Calculated properties

1. an extra Ge atom in amorphous Ni55W45, relaxed from the largest voids, mean over sites: RPBE on r2SCAN geometries (remark: the same calculation in r2SCAN missed its lab check; a learned potential made the glass; other atoms move most in some hops; some hops end in hardly any well; single hops understate the barrier to diffusion) barrier of the easiest single hop 1.57 eV
2. polar orthorhombic (Pca21) ZrO2 with Ga on 12.5% of the cation sites and compensating vacancies on 3.12% of the O sites, clamped to the polar phase's (001) plane at 0% biaxial strain, in its own lowest orientation, one quasi-random Zr28Ga4O62 cell: r2SCAN+rVV10 (remark: the best-oriented polar phase is strongly distorted) effective coordination number of Ga 5.1, mean bond length of Ga 1.956 Å, effective coordination number of Zr 6.3, mean bond length of Zr 2.129 Å, effective coordination number of O 3.2, mean bond length of O 2.105 Å
3. hexagonal lanthanum oxide (P3̄m1), lanthanum-site hafnium adjacent to an oxygen self-interstitial (Hf_La–Oᵢ), charge +1, at a 6-fold site of O, C1 symmetry: r2SCAN meta-GGA bond length O-O (at the defect) 1.461 Å, net spin moment 0 μB
4. reaction Rh(EtCp)(cod)* → Rh(cyclo[CH2CH2CHCHCH2CHCHCH])(EtCp)* + H* on Rh(211) precovered with 11.2 H per nm², 1.78 nm² cell, cod: 1,5-cyclooctadiene: RPBE//rev-vdW-DF2 (remark: the barrier may be too high, as the path starts above the reactants' lowest state) energy of the transition state relative to the gas-phase reactant 2.47 eV, energy of the transition state less that on the clean surface, both relative to the gas 1.66 eV